amorphous-phase Ga2O3, O atom (bonded to 3 Ga; 3.66 Å from the defect) at interstitial H (charge -1; as H on metal; nearest metals Ga at 1.5 Å, Ga at 2.7 Å, Ga at 2.9 Å, Ga at 3.1 Å and Ga at 3.4 Å)
functional: r2SCAN
remark: such values missed their lab check; a learned potential made the glass; usually not the lowest form at this charge
quadrupole coupling C_Q of ¹⁷O: 4.91 MHz
field-gradient asymmetry η: 0.55

(2×2)-O/Ru(0001) (0.25 ML, hcp hollow), surface O atom (bonded to Ru, and to Si of the adsorbate; 0.8 Å above the adsorbate-free surface's top heavy atom) beside reacted SiH2I2 (split into HISi (on O and Ru), H (on Ru) and I (on Ru)), coverage 0.99 per nm²
functional: RPBE ΔSCF on r2SCAN+rVV10 geometries
remark: its lab check passed, but had no case like this; other products may be lower
core-level O 1s binding energy (from the Fermi level, calibrated to one measured line): 529.29 eV

PH* on Al-terminated θ-CuAl2(001)
functional: r2SCAN+rVV10//rev-vdW-DF2
remark: the same calculation in rev-vdW-DF2 missed its lab check
formation energy (against PH3(g) and H2(g)): -1.35 eV

alpha-Al2O3 (R-3c), interstitial Li, charge +1, no free-carrier scattering, 1e20 defects/cm³
functional: HSE06 (partly with r2SCAN force constants) + T-matrix and Boltzmann transport
remark: the same calculation in r2SCAN missed its lab check on dopants that give free carriers; the defect's scattering is probably a little low
mean phonon-defect scattering rate from the force-constant change alone (2 THz): 0.098 ns⁻¹
mean phonon-defect scattering rate from the force-constant change alone (3 THz): 0.50 ns⁻¹
mean phonon-defect scattering rate from the force-constant change alone (4 THz): 1.7 ns⁻¹
mean phonon-defect scattering rate from the force-constant change alone (6 THz): 15 ns⁻¹
mean phonon-defect scattering rate from the force-constant change alone (8 THz): 61 ns⁻¹
mean phonon-defect scattering rate from the force-constant change alone (12 THz): 100 ns⁻¹

product complex of the gas-phase silylation Ru(EtCp)2 + SiH4 → Ru(EtCp)(SiH3) + EtCpH, singlet; EtCpH: 1-ethylcyclopentadiene
functional: PW6B95-D3(BJ)//ωB97X-D3(BJ)
remark: not checked against measurements
enthalpy at 298 K relative to the separated reactants: 45.2 kJ/mol

oxygen interstitial defect in a-In-Ga-O, In/Ga = 1/1, charge -2, as an oxide ion, with O bonded to Ga at 1.90 Å, Ga at 1.90 Å, In at 2.19 Å
functional: r2SCAN
remark: a learned potential made the glass
highest harmonic wavenumber of the defect's atoms, with the host held: 596 cm-1
Bader charge of that O: -1.30 e

gaseous MeC≡CMe, name: 2-butyne
functional: r2SCAN-D4//ωB97X-D3(BJ)
remark: this method's mean absolute error is over its lab check's limit
vertical ionization energy: 9.32 eV

OH-terminated amorphous HfO2 (6.7 OH nm⁻²), H2O adsorbed on a full inhibitor layer of ethanethiol (bound by EtSH + OH* → C2H5S* + H2O; 3.3 per nm²), 1.19 nm² cell
functional: r2SCAN+rVV10
remark: this method missed its lab check on layers' densities and losses; one patch of a glass that a learned potential made; the reference surface relaxed to a lower form
molecular adsorption energy (negative if bound): -0.76 eV

pristine (100) surface of TiN, tetrakis(dimethylamido)zirconium adsorbed on a full inhibitor layer of aniline (bound by aniline → C6H6N* + ½ H2; 4.5 per nm²), less one molecule per cell,, 1.78 nm² cell
functional: r2SCAN+rVV10
remark: not checked against measurements
molecular adsorption energy (negative if bound): -0.77 eV

BaRh3Pb6 (Cmcm), r2SCAN structure, axes c < a < b
functional: PBEsol
product ρλ of resistivity and mean free path (constant mean free path, along a): 28.7 ×10⁻¹⁶ Ω m²
product ρλ of resistivity and mean free path (constant mean free path, along b): 141 ×10⁻¹⁶ Ω m²
product ρλ of resistivity and mean free path (constant mean free path, along c): 13.8 ×10⁻¹⁶ Ω m²
product ρλ of resistivity and mean free path (constant mean free path, from the conductivity's mean over directions): 26.3 ×10⁻¹⁶ Ω m²

t-phase HfO2 (P42/nmc) with 3.12% Be (cation-site basis) and 1.56% compensating O vacancies (O-site basis), clamped to the polar phase's (001) plane at -2% biaxial strain, in its own lowest orientation, one quasi-random Hf31BeO63 cell
functional: r2SCAN
remark: not checked against measurements; the tetragonal cell is distorted, and is tetragonal only on average
shortest edge of the pseudocubic cell: 4.944 Å
middle edge of the pseudocubic cell: 5.116 Å
longest edge of the pseudocubic cell: 5.143 Å

AlSb (aluminum antimonide), B interstitial
functional: DD-RSH-CAM
remark: a lower state may be missing; the guest may have taken a host atom's site; spin-orbit coupling matters here, and is left out; this method missed its lab check
transition level above valence band (+1/-1): 1.00 eV
transition level below conduction band (+1/-1): 0.80 eV

gas-phase reaction Al(N(CH3)2)2F → Al(N(CH3)2)(CH3N)F + CH3
functional: CCSD(T)//PBE0-D3(BJ)
remark: not checked against measurements
reaction enthalpy at 298 K: 365.2 kJ/mol

surface reaction Al(acac)(CH3)2(ads) → Al(CH3)2(ads) + acac(ads) on Al3Sc(111) with Al/Sc termination, acac: acetylacetonate
functional: r2SCAN+rVV10//rev-vdW-DF2
remark: this method puts whole depositions too far uphill
reaction energy (each species adsorbed separately): 0.07 eV

aqueous cleavage of the Si-H bond of Si(NH2)3-H (a cluster model of hydrogen-rich nitride or polysilazane) by water, 3 further explicit waters, in pure water, associative path
functional: ωB97M-V/SMD//B3LYP-D4
remark: this method missed its lab check
Gibbs energy of the third intermediate relative to the separated reactants (with the bond broken and a new group on the center, 25 °C): -6.4 kJ/mol
Gibbs energy of the fourth transition state relative to the separated reactants (H transfer, 25 °C): -1.4 kJ/mol
Gibbs energy of the product complex relative to the separated reactants (25 °C): -102.5 kJ/mol

NiSi(010) (clean surface, Pnma indexing, b = shortest axis), C atom (in C8H13Pt; bonded to 3 C and Pt) of reacted Pt(MeCp)Me3 (split into C8H13Pt (on Si) and CH3 (on Si)), coverage 0.89 per nm²
functional: r2SCAN ΔSCF on r2SCAN+rVV10 geometries
remark: its lab check passed, but had no case like this; the thin slab distorts; the surface is metastable, as it has a lower form; other products may be lower; a charge-transfer final state, so the main line may lie higher
core-level C 1s binding energy (from the Fermi level, calibrated to one measured line): 285.11 eV

oxygen interstitial defect in a-In-Zn-O, In/Zn = 2/1, Fermi level at the conduction band minimum, against ½O2
functional: HSE06 (relaxed in HSE06)
remark: a learned potential made the glass; not checked against measurements, and a related check on crystals missed
standard deviation over sites of the formation energy (charge 0): 0.20 eV
standard deviation over sites of the formation energy (charge -1): 0.19 eV
standard deviation over sites of the formation energy (charge -2): 0.22 eV

otherwise hydrogen-terminated Si(110) surface, reaction SnCl4(g) → SnCl3* + Cl* (dissociative adsorption) at two top atoms that surface each other across a trough (bare Si and bare Si), 1.25 nm² cell
functional: ωB97M-V//r2SCAN+rVV10
remark: not checked against measurements
reaction energy (from the separated reactants to the product): -3.56 eV

the gas-phase dissociative ionization e⁻ + Si(O)HBr → SiHBr⁺ + O + 2 e⁻
functional: B2GP-PLYP-D3(BJ)//ωB97X-D3(BJ)
remark: not checked against measurements
thermochemical threshold energy at 0 K: 14.90 eV

amorphous oxide with a metal composition of In:Ga:Zn = 5:1:3, O atom (bonded to 2 In and 2 Zn; 2.69 Å from the defect) at an O vacancy holding two H (charge +2; as one H on metal and a hydroxyl; the missing O was bonded to 2 In and 1 Zn; nearest metals In at 2.0 Å, In at 2.1 Å, Zn at 2.3 Å, In at 3.2 Å and Zn at 3.3 Å)
functional: r2SCAN
remark: such values missed their lab check; a learned potential made the glass
quadrupole coupling C_Q of ¹⁷O: 3.46 MHz
field-gradient asymmetry η: 0.72

bulk solid phase of ZrF4 (C2/c), etch reaction ZrF4(s) + 4 HCOOH(g) → Zr(HCOO)4(g) + 4 HF(g)
functional: ωB97M-V//r2SCAN+rVV10
remark: only r2SCAN+rVV10 has a lab check's verdict
overall reaction energy per atom removed: 3.31 eV

substoichiometric polar Pca2_1 Hf0.5Zr0.5O2 with uncompensated oxygen vacancies occupying 1.56% of the O sublattice, (001) film at -2% biaxial strain, one quasi-random Hf16Zr16O63 cell, uniform polarization reversal through the tetragonal structure
functional: HSE06 on r2SCAN+rVV10 geometries
remark: not checked against measurements
switching barrier: 57.6 meV per formula unit

hydrogen-free silicon oxycarbide glass with 9 atomic percent carbon (simulated as Si42C10O64), one CH4 molecule, at one cell's bottleneck, in a ring of 8 Si, 2 C and 6 O atoms, centred 1.42 Å from the nearest atom of the undisturbed glass, closest contact H to O 2.03 Å, at the transition state
functional: r2SCAN+rVV10
remark: the glass is a bond-switching model
harmonic wavenumber of the guest with the glass held still (13th highest mode): 370 cm-1
harmonic wavenumber of the guest with the glass held still (14th highest mode): 300 cm-1

rhombohedral aluminum trifluoride, Si substitutional on Al
functional: r2SCAN with HSE06 band edges
remark: this method missed its lab check
highest stable charge: 1 e
lowest stable charge: -1 e

bimolecular step Ti(N(CH3)2)2Cl2(ad) + Al(CH3)3(ad) → Ti(N(CH3)2)2Cl(ad) + Al(CH3)3Cl(ad) on the Al-terminated γ-TiAl(110) slab
functional: r2SCAN+rVV10//rev-vdW-DF2
remark: the same calculation in rev-vdW-DF2 missed its lab check; the saddle is only one stage's, and another may be higher; DFT didn't follow the whole path; the slab's lower magnetic state isn't used
activation barrier from the separately adsorbed reactants: 1.07 eV

OH-terminated amorphous SiO2 (4.1 OH nm⁻²), (cyclopentadienyl)tris(dimethylamido)zirconium adsorbed, 1.45 nm² cell
functional: transition-state theory on HSE06-D3(BJ)//r2SCAN+rVV10
remark: not checked against measurements; one patch of a glass that a learned potential made; the slab has a lower form
Arrhenius activation energy of molecular desorption (250 °C): 1.31 eV
log10 of the rate constant of molecular desorption in s⁻¹ (150 °C): 5.8
log10 of the rate constant of molecular desorption in s⁻¹ (250 °C): 8.8
log10 of the rate constant of molecular desorption in s⁻¹ (350 °C): 10.8
log10 of the rate constant of molecular desorption in s⁻¹ (450 °C): 12.3

pristine Mo(110), reaction GaCl3 → GaCl2* + Cl* at a full inhibitor layer of butanethiol (bound by BuSH → C4H9S* + ½ H2; 5.9 per nm²), less one molecule per cell,, 1.54 nm² cell, gas at 10 Pa
functional: transition-state theory on r2SCAN+rVV10
remark: not checked against measurements; from a constrained structure, not a true saddle; other bonds change too; the inhibitors move aside, over an unknown barrier; the top may be a constrained point on the way into the layer; with estimated vibrations
log10 of the net rate per site in s⁻¹, ignoring competing reactions (150 °C): 4.1
log10 of the net rate per site in s⁻¹, ignoring competing reactions (250 °C): 3.6
log10 of the net rate per site in s⁻¹, ignoring competing reactions (350 °C): 3.1

HfZrO4 (HZO) (Pc), C substitutional on O next to a H interstitial, polar orthorhombic phase, Hf and Zr in alternate (001) planes, charge -3, on the O site with 2 Hf at 2.13 to 2.25 Å and 2 Zr at 2.13 to 2.26 Å
functional: r2SCAN
remark: such values missed their lab check, which had only other elements; the frozen core may make Hf's shifts 10 to 20% too large
initial-state Hf 4f binding-energy shift from the perfect crystal (one atom 1.6 Å from the defect's centre): -1.04 eV
initial-state Hf 4f binding-energy shift from the perfect crystal (one atom 2.0 Å from the defect's centre): -0.88 eV
initial-state Hf 4f binding-energy shift from the perfect crystal (one atom 3.3 Å from the defect's centre): -0.14 eV

gaseous Mn(allyl)2⁻, quintet, anion of: bis(allyl)manganese
functional: PBE0-D3(BJ)//ωB97X-D3(BJ)
remark: the triplet is spin-contaminated, so the true gap may differ much; a ground state's spin is unsure
electronic energy of the triplet relative to the quintet: 0.14 eV

bare Rh(111) surface, surface Rh atom (bonded to 9 Rh, and to C and Al of the adsorbate; 0.2 Å above the adsorbate-free surface's top heavy atom; one of 2 alike) beside intact adsorbed AlHMe2, coverage 1.01 per nm²
functional: RPBE ΔSCF on r2SCAN+rVV10 geometries
remark: its lab check passed, but had no case like this; at best metastable, as a reacted form is lower
core-level Rh 3d5/2 binding energy (from the Fermi level, calibrated to one measured line): 307.16 eV
core-level Rh 3d5/2 binding-energy shift (relative to the substrate's own line): -0.06 eV

amorphous InGaZnO4 of low density (5.24 g/cm³), O atom (neighbours Zn at 1.93 Å (which has 3 O), Zn at 1.94 Å (4 O), Zn at 2.01 Å (4 O), In at 2.26 Å (6 O); 3.41 Å from the defect) at an O vacancy holding one H (charge -1; as H on metal; the missing O was bonded to 2 Ga and 1 Zn; nearest metals Ga at 1.8 Å, Ga at 1.9 Å, Zn at 2.4 Å, Zn at 3.1 Å and Zn at 3.3 Å)
functional: r2SCAN ΔSCF
remark: not checked against measurements; a learned potential made the glass; metals trap two of the electrons, and in HSE06 such forms are almost never as stable as charge +1; without the cell's charged background, about 0.2 eV higher per unit of positive charge
core-level O 1s binding-energy shift (relative to its element's mean in the defect-free film): 0.19 eV

β-Si3N4(0001) with 6.0 OH/nm² and 6.0 NH/nm², reaction Ru(dmbd)(CO)3 → Ru(dmbd)(CO)2* + CO (Ru(dmbd)(CO)3 = tricarbonyl(2,3-dimethylbutadiene)ruthenium), 1.50 nm² cell
functional: r2SCAN+rVV10
remark: not checked against measurements; the slab has a lower form
reaction energy (from the separated reactants to the adsorbed products): 0.67 eV
reaction energy (from the separated reactants to the separated products): 0.83 eV
desorption energy of the gaseous product: 0.16 eV